First-principles data

Q: What does r²SCAN give for B on C's site with added H near the interface of SiO2 on 4H-SiC(11-20) (2.2 Å into the 4H-SiC from interface 1) (remark: one site in one model; one charge is only metastable; the same calculation in HSE06 missed its lab check)?
A: The transition level above valence band of 4H-SiC (0/-1) is 2.71 eV.

Task: estimate the HSE06 result for C_i near the Al₂O₃/4H-SiC(0001) interface (2.8 Å into the amorphous Al2O3 from interface 1, the Si face, (0001), of 4H-SiC against Al2O3, bonded to 1 Al + 2 O at charge +2, bonded to 2 Al + 1 H + 1 O at charge -2) (remark: one site in one model; a metastable level; its depth differs with its charge; this method missed its lab check).
Answer: transition level above valence band of 4H-SiC (+2/+1) 1.10 eV, transition level below conduction band of 4H-SiC (+2/+1) 2.03 eV, transition level above valence band of amorphous Al2O3 (+2/+1) 2.98 eV and transition level below conduction band of amorphous Al2O3 (+2/+1) 2.46 eV